{"compound": "V2Pd2C", "space_group": "R-3m, no. 166", "method": "r²SCAN", "a [Å]": 2.854, "unit cell dimension c [Å]": 26.27, "ρ_calc [g cm⁻³]": 8.780, "⟨dNN⟩ [Å]": 2.265}
{"compound": "HgZnSeS", "space_group": "Cc, no. 9", "system": "-1.2% uniaxial strain along [010]", "method": "HSE", "lowest zone-centre optic mode frequency (negative when imaginary) [cm^-1]": 36.42}
{"compound": "CaInAlSe4", "space_group": "I-4", "method": "r2SCAN+D3(BJ)-ATM", "calculated electronic band gap [eV]": 2.88}
{"compound": "Ag3VS2Te2", "space_group": "Cmm2", "method": "GGA-PBEsol", "ΔEf [eV/atom]": -0.26}